Computed values

PBE0-D3(BJ)//ωB97X-D3(BJ) gives gaseous PH2(OSiMe3) (name: (trimethylsiloxy)phosphine) (remark: not checked against measurements; the ion is at best metastable) an adiabatic electron affinity (EA_a) of -0.48 eV and a first VDE of the corresponding monoanion of 2.05 eV.
HSE06 (partly with r2SCAN force constants) + T-matrix and Boltzmann transport predicts that substitutional arsenic on the nitrogen site in β-Si$_3$N$_4$ (P6$_3$/m, No. 176) (orientation-averaged, defect conc. 1E20/cm3, N site (Wyckoff 6h), net charge +2, interstitial-like As next to the vacated site, excl. carrier scattering of phonons) (remark: the same calculation in r2SCAN missed its lab check on dopants that give free carriers; this method makes the pure crystal's conductivity far too high) has a κ$_L$ (300 K, defect mass perturbation only) of 99.7 W m-1 K-1.